| crystal | symmetry | system | method | remark | result |
|---|---|---|---|---|---|
| AlN | - | N vacancy complexed with an Y-for-Al substitution, charge +2, spin 1/2, about Cs symmetry, nucleus: Al with 4 N at 1.86 to 1.91 Å, 2.92 Å from the atom with the most spin, mean of 2 alike | r2SCAN on HSE06 geometries | the isotropic part lacks core polarization | ²⁷Al isotropic hyperfine coupling constant 9.48 MHz; ²⁷Al anisotropic hyperfine constant b (A∥ = a + 2b) 0.76 MHz |
| H2 adsorbed on Ru(0001) precovered with 2.9 PF3 per nm² | - | 1.02 nm² cell | RPBE//rev-vdW-DF2 | the same calculation in rev-vdW-DF2 missed its lab check on clean surfaces | E_ads (negative if bound) -0.28 eV |
| Pca2₁ Hf0.5Zr0.5O2 with Y on 6.25% and P on 6.25% of the cation sites | - | stress-free, single Hf14Zr14Y2P2O64 special quasirandom structure, lowest-barrier path found without constraints for polarization reversal in 32 formula units | r2SCAN+rVV10 | - | transition-state cell volume normalised by the number of cation sites 33.97 Å³; calculated band-gap energy (at the transition state) 4.3 eV |
| hafnon (HfSiO4) | - | La-for-Hf substitution complexed with a La-for-Hf substitution, charge 0, spin 1, about C1 symmetry, nucleus: Hf with 8 O at 2.03 to 2.30 Å, 2.09 Å from the atom with the most spin | DD-PBE0 on HSE06 geometries | the defect's images may have set the spin's place | Voronoi atomic spin population ρ -0.013 electrons |
| ZnTe (F-43m) with N on 6.25% of the Te sites (1.1×10²¹ cm⁻³) | - | periodic array of neutral dopants, at the undoped r2SCAN+rVV10 lattice, no spin-orbit coupling | TASK on r2SCAN geometries | not checked against measurements | M_rms·V_cell for dopant scattering of holes (q = 0.73 Å⁻¹, states 0.23 eV from Ev) 72 eV Å³ |
| B4 AlN with 2.08% P occupancy of the anion site | - | free of stress, Al48PN47 per cell, coherent 180° polarization switching through the hexagonal layered form | r2SCAN+rVV10 | this method missed its lab check; real films switch at far lower fields | Ec,int from the path's maximum slope, forward direction 32.2 MV/cm; Ec,int from the path's maximum slope, backward direction 32.3 MV/cm |
| Mo(110), with half a layer of O in threefold hollows (2×1) | - | one impact of a neutral 50 eV Ar atom, incident along the normal, on a line that passes 0.97 Å from Mo 0.1 Å below the top and 1.70 Å from Mo at the top, slab at 0 K, at the moment of the greatest force on the projectile | r2SCAN | not checked against measurements; one trajectory, not a mean | potential energy U, with U = 0 for the slab at rest and the projectile infinitely far away 24.35 eV |
| Pca2₁ HfO2 with 6.25% Tb on cation sites, compensated by vacancies on 1.56% of O sites | - | σ = 0, Hf30Tb2O63 SQS (one configuration), monodomain, direction 1 = longest axis, direction 3 = +P defined from the fluorite structure | LDA | not checked against measurements | piezoelectric stress constant e33 -1.45 C/m2; piezoelectric stress constant e31 -1.06 C/m2; piezoelectric stress constant e32 -1.34 C/m2; piezoelectric stress constant e15 -0.11 C/m2; piezoelectric stress constant e24 0.68 C/m2 |
| α-quartz SiO2(10-10) with 7.6 vicinal silanols per nm², after replacing 7.6 OH per nm² by Cl | - | cell area 1.31 nm² | RPBE//r2SCAN+rVV10 | - | shift of the vacuum level from the unmodified surface, relative to the potential deep in the slab 0.30 eV |
| HCl at Ni-terminated Ni2Si(100) (δ phase, b < a < c axis convention) precovered by 3.8 SiCl per nm² | - | A = 1.05 nm² | r2SCAN+rVV10//rev-vdW-DF2 | the same calculation in rev-vdW-DF2 missed its lab check on clean surfaces | E_ads (negative if bound) -0.83 eV |
| LiF (100) | - | ligand transfer F* + BBr3 → Br* + BFBr2, which hands Br to a top Li atom (originally bonded to 5 F), cell area 1.18 nm² | HSE06-D3(BJ)//r2SCAN+rVV10 | r2SCAN+rVV10 missed its lab check on barriers; a lower path may exist; a more strongly bound state lies off this path; the saddle may be that of another motion | largest cumulative energy rise from any state to a later one on the reaction and desorption pathway 0.64 eV |
| ZrO2 | #29 | polar orthorhombic structure with a > c > b, (001) plane sheared in the [100] direction, all other stresses relaxed to zero | PBEsol | - | shear force per unit deformed area at 1.4% shear strain 1.19 GPa; shear force per unit deformed area at 3.5% shear strain 2.88 GPa; shear force per unit deformed area at 5.2% shear strain 4.15 GPa; shear force per unit deformed area at 6.1% shear strain 4.68 GPa; shear force per unit deformed area at 7% shear strain 5.02 GPa; shear force per unit deformed area at 7.9% shear strain 4.92 GPa |
| decomposition of adsorbed Zn(acac) to adsorbed Zn and adsorbed acac on the (111) surface of platinum | - | acac: acetylacetonate | r2SCAN+rVV10//rev-vdW-DF2 | the same calculation in rev-vdW-DF2 missed its lab check | activation barrier relative to the adsorbed reactant 1.18 eV |
| amorphous InGaZnO_x (In/Ga/Zn molar ratio 2/3/1) | - | O atom (bonded to 3 In and 1 Zn; 2.43 Å from the defect) at interstitial H (charge -1; as H on metal; nearest metals Zn at 1.7 Å, Ga at 2.0 Å, In at 2.2 Å, In at 2.3 Å and Zn at 2.9 Å) | r2SCAN | such values missed their lab check; a learned potential made the glass; usually not the lowest form at this charge | ¹⁷O quadrupole coupling C_Q (eQV_zz/h) -2.17 MHz; EFG asymmetry parameter η 0.25 |
| single Ru atom adsorbed at the B step edge (triangular microfacet) of Au(111) | - | - | RPBE | the same calculation in r2SCAN+rVV10 missed its lab check on barriers; a lower site may have been missed; the adatom is metastable, as it's lower once it enters or rearranges the surface | hop barrier on the terrace at the top of the step 0.145 eV; Ed for hopping along the lower side of the step edge 0.507 eV; barrier for adatom descent by rolling over the step edge, from the upper-edge site 0.311 eV; step-edge (Ehrlich–Schwoebel) barrier for interlayer hopping, descent saddle minus terrace saddle 0.128 eV; push-out barrier for step descent, from the upper edge 0.008 eV; Ehrlich-Schwoebel (ES) barrier, exchange mechanism, as descent saddle minus terrace saddle -0.174 eV |
| gas-phase dissociation Ge(hmds)(OH)⁻ → Ge(OH) + hmds⁻ | - | hmds: bis(trimethylsilyl)amido | ωB97M-V//ωB97X-D3(BJ) | not checked against measurements | dissociation energy at 0 K 1.74 eV |
| dissociation step *CHNC → *CH + *CN on the (110) facet of RuAl terminated by both Al and Ru | - | - | rev-vdW-DF2 | this method missed its lab check | activation barrier relative to the adsorbed reactant 0.36 eV |
| amorphous InGaZnO_x (In/Ga/Zn molar ratio 5/1/3) | - | O atom (bonded to 3 In and 1 Zn; 2.55 Å from the defect) at an O vacancy (charge 0; the missing O was bonded to 3 In and 1 Zn; nearest metals Zn at 1.7 Å, In at 2.0 Å, In at 2.2 Å, In at 2.8 Å and Zn at 3.0 Å) | LAK on r2SCAN geometries | such values missed their lab check; a learned potential made the glass; it may ionize in a larger cell | ¹⁷O quadrupole coupling C_Q (eQV_zz/h) 3.27 MHz |
| pyridine adsorbed on bare WC(0001), ending in W | - | molecularly adsorbed at 1.14 per nm² | vdW-DF2 | - | shortest N-W bond length between adsorbate and surface 2.13 Å |
| a free-standing (100) film of 6 cation layers cut from polar orthorhombic (Pca21) Hf0.5Zr0.5O2 | - | polar axis c, Hf and Zr in alternate planes, with 2 NH3 taken up on each face per 26 Å² cell | HSE06 on r2SCAN+rVV10 geometries | not checked against measurements; sensitive to the arrangement of H; the k-mesh can miss a band edge | bulk-referenced electron affinity (negative polarization face) -0.49 eV |
| a single Al adatom on Al(111) with Ir in a quarter of its top layer | - | - | transition-state theory on r2SCAN+rVV10 | not checked against measurements; a lower route may have been missed; a lower site may have been missed; the adatom is metastable, as it's lower once it enters or rearranges the surface; the added element's arrangement is assumed | exchange frequency per pathway with a surface atom at 25 °C 4.3e+10 s⁻¹; exchange frequency per pathway with a surface atom at 100 °C 9.7e+10 s⁻¹ |
| α-Ga2O3 (R-3c) with Zr on 1.56% of the Ga sites (6.5×10²⁰ cm⁻³) | - | periodic array of neutral dopants, at the undoped r2SCAN lattice | r2SCAN | not checked against measurements | Δ_SOC(EF − EC) for the undoped host with rigid bands at the same electron concentration n 0.000 eV |
| the aqueous cleavage of the Si-N bond of Si(CH3)2(NH2)-NHSiH3 (a cluster model of SiCN) by H3PO4 with H3O⁺ | - | 3 further explicit waters, etchant at 1 mol/L, its parts already together, associative path | ωB97M-V/SMD//B3LYP-D4 | this method missed its lab check; the vibrations don't confirm a saddle | G(TS1) − G(separated reactants) for Si–O formation at 25 °C -17.1 kJ/mol |
| NbB2 | #191 | vacancy-assisted La migration, Nb-site substitutional–vacancy pair, vacancy also on the Nb site | optB86b-vdW on r2SCAN geometries | not checked against measurements | solute–vacancy binding enthalpy at 0 K (positive when the pair is bound) 0.02 eV |